Simulation summary

[r²SCAN+rVV10 on r²SCAN geometries] monoclinic HfO2(-111), initially bare, with O replaced by 2 F at 10.7 per nm², recoil ejection of HfF5 from the surface, HfF5 incl. shared ligands, outward surface-normal kick, 2 Hf-F, 3 F-Hf surface bonds, Hf 1.89 Å below the top atom, 1.31 nm² cell, 0 K (remark: not checked against measurements): neutral HfF5 removal energy at frozen geometry = 14.41 eV
[r2SCAN meta-GGA] HBr-modified Si(100) (6.8 HBr nm⁻² added to the bare p(2×2) buckled-dimer surface), recoil ejection of Br from the surface, bromine at the very top of the slab, attached through 1 Br–Si bond, recoiling perpendicularly outward, 0 K, 1.18 nm² cell (remark: this method missed its lab check on differences between elements' cohesive energies): vertical dissociation energy for removing a neutral bromine atom at fixed geometry = 3.85 eV
[r²SCAN+rVV10 on r²SCAN geometries] O/Al(111) at a coverage of 7.3 atoms/nm², recoil ejection of AlO from the surface, AlO incl. shared ligands, outward surface-normal kick, 8 Al-Al, 1 Al-O, 2 O-Al surface bonds, Al 0.70 Å below the top atom, 0.83 nm² cell, 0 K (remark: the same calculation in r2SCAN missed its lab check on differences between elements' cohesive energies): neutral AlO removal energy at frozen geometry = 8.34 eV
[r²SCAN+rVV10 on r²SCAN geometries] H/Cu(111) at a coverage of 9.1 atoms/nm², recoil ejection of H from the surface, primary knock-on atom H in the topmost position, 3 H–Cu bonds to the slab, directed along the normal toward vacuum, 0.66 nm² cell, 0 K (remark: the same calculation in r2SCAN missed its lab check on differences between elements' cohesive energies): vertical dissociation energy for removing a neutral hydrogen atom at fixed geometry = 2.68 eV